Simulation summary

BiMn₂PtO₈ (space group Cmmm) by r²SCAN => mean Mn spin magnetic moment including the spin polarization it induces 3.48 Bohr magnetons
ScPd₂In₂ (space group P3̄m1) by r²SCAN => unscreened intraband plasma energy 4.76 eV, unscreened plasma energy (minimum over polarisation directions) 4.11 eV, ħω of the lowest plasmon 11.44 eV, solar absorptance α_s (opaque) 47 %, light transmittance τ_v of a 10 nm layer 24 %, width of the hyperbolic region 0.00 eV
PtAgAu₃ (space group C2/c) by r²SCAN => imaginary part of the interband dielectric function at 0.5 eV 79, imaginary part of the interband dielectric function at 0.75 eV 29, imaginary part of the interband dielectric function at 1 eV 15, imaginary part of the interband dielectric function at 1.25 eV 15, imaginary part of the interband dielectric function at 1.5 eV 14, imaginary part of the interband dielectric function at 2 eV 13
LaPt₂Cu (space group R3̄m) by r²SCAN => σ_abs/V for a small spherical nanoparticle in water at λ = 400–700 nm 15 μm²/μm³, σ_abs/V for a small spherical nanoparticle in water at λ = 700–1350 nm 4.5 μm²/μm³
HfCuIn (space group P6₃mc) by r²SCAN => average volume per atom 18.6 A^3/atom
KBaInF₆ (space group P3̄1c) by HSE06 => computed E_g (direct) 7.49 eV, computed band gap including spin-orbit coupling 7.49 eV
RbLiBrCl (space group Cmcm) by r2SCAN+rVV10 => c-axis hole mass m_h,c 1.2 m0, hole eff. mass (b direction) 3.4 m0, hole eff. mass (a direction) 4.7 m0
Pd₄Pt₃P₂ (space group P1̄) by r²SCAN => plasma frequency 3.05 eV, rms electron group velocity at E_F 3.51 ×10⁵ m/s, product of resistivity and mean free path 20.5 ×10⁻¹⁶ Ω m², smallest principal plasma frequency 2.79 eV, maximum plasma frequency 3.29 eV, product of bulk resistivity and mean free path (ρ_0λ) along the optimal axis 18.7 ×10⁻¹⁶ Ω m²
Nb3Se5 (space group P1) by r²SCAN => Nb 4d PDOS per atom integrated over occupied states 4.2, centre of gravity of the occupied Nb 4d states with respect to the Fermi energy -3.25 eV, Se 4p PDOS per atom integrated over occupied states 4.3, centre of gravity of the occupied Se 4p states with respect to the Fermi energy -4.03 eV
Ba2ZrS4 (space group Pnma) by HSE06 => computed E_g (direct) 3.23 eV, computed band gap including spin-orbit coupling 3.23 eV
NiMn2Se4 (space group Fd-3m) by r2SCAN + spin-orbit coupling => orbital moment per Ni atom (M ∥ a) 0.088 Bohr magnetons, orbital moment per Mn atom (M ∥ a) 0.017 Bohr magnetons, orbital moment per Se atom (M ∥ a) 0.007 Bohr magnetons
Mg₆PdPt₅ (space group Cmmm) by r²SCAN => imaginary part of the interband dielectric function at 3 eV 9.2, imaginary part of the interband dielectric function at 5 eV 4.6